First-principles data

Crystal  Space group  Theory  Volume [Å³ per atom]
GaGe  F4̄3m  vdW-DF-cx  24.0